DFT results

gas-phase ligand exchange between SiH2I2 and In(CH3)3 to form SiHI2CH3 and InH(CH3)2 | PBE0-D3(BJ)//ωB97X-D3(BJ) (remark: not checked against measurements; part of the path wasn't followed, so the barrier may be higher) | ΔH‡ (298 K, singlet, vs. separated reactants): 61.0 kJ/mol